Crystal & Symmetry & System & experimental value & Theory & Calculated direct band gap [eV] \\
\hline
WS2 & - & isolated sheet & - & HSE06@PBE & 2.556 \\
trigonal Ga3P2As & No. 156 & - & - & GW (G0W0 from PBE) & 1.767 \\
W4S5Se3 & Pm & +1% biaxial strain in the (001) plane & - & HSE06@PBE & 1.795 \\
orthorhombic Al4P2AsSb & No. 25 & at 3 GPa & - & HSE06@PBE & 1.276 \\
tetragonal Ba2SrCaTi4O12 & No. 139 & +1% biaxial strain in the (110) plane & - & PBE0 & 4.100 \\
tetragonal SnCO4 & No. 82 & - & - & HSE06@PBE & 4.871 \\
cubic TiSiO4 & No. 216 & - & - & GW (G0W0 from PBE) & 7.151 \\
orthorhombic Be3ZnO4 & No. 38 & - & - & RPBE & 3.730 \\
ferroelectric NaNO2 & - & - & optical gap = 3.14 eV (single crystal, 298 K, approximate, optical absorption edge) & PBE0@PBE & 5.392 \\
trigonal Al4Te2SeS & No. 156 & on the lattice of Ga4Te2SeS & - & GW (G0W0 from PBE) & 1.764 \\
LaSb5O12 & R-3m & - & - & HSE06@PBE & 4.697 \\
Ga7AlAs8 & Pm & - & - & PBEsol & 0.556 \\
Al4P3As & Amm2 & -1.2% uniaxial strain along [010] & - & HSE06 & 2.186 \\
LaYO3 & P3m1 & +4.5% biaxial strain in the (10-10) plane, other dimensions held & - & r2SCAN & 4.597 \\
trigonal ScGe2SbS5 & No. 156 & - & - & PBE0 & 1.744 \\
tetragonal ScInAl2N4 & No. 82 & -1.2% uniaxial strain along [001] & - & HSE06 & 4.051 \\